Simulation summary

With PBE, we obtain for a (0 1 0)-oriented surface of silver copper oxide AgCuO2 in C2/m (d_slab = 4.2 Å) a theoretical VBM–CBM gap of 0.00 eV.